Computed values

At the PBE level, a neutral Ir-on-Ge antisite (4-fold site) in LaIrGe3 (I4mm) (25-atom cell) shows a mean radial displacement of the defect's first coordination shell (positive outward) of -0.043 angstrom and a largest host-atom relaxation distance of 0.189 angstrom.
According to r²SCAN+rVV10, Al₅CuNi (R3m) has a density of electronic states g(E) within roughly 0.4 eV on either side of the Fermi level of 0.362 states/eV per atom.
According to r²SCAN+rVV10, MoVTi₂Si₈ (C222) has an atomic volume of 13.4 A^3/atom.
According to SevenNet-0 (machine-learned potential), Li2TaNbO6 (R3) has an atomic volume of 11.0 A^3/atom.